First-principles data

r²SCAN gives Ca₇RhN₆ (space group Ibam, no. 72) a me* along a of 4.5 m0, a me* along b of 5.0 m0 and an effective electron mass in the c direction of 19 m0.

r2SCAN+rVV10 predicts that K2USnSe4 (space group P2/m) has a me* along b of 3.1 m0 and an effective electron mass in the c direction of 17 m0.